Simulation summary

We ran r²SCAN+rVV10 on Y2GeCl2 (P-3m1) and found that its formation energy from the elements is -2.0 eV per atom.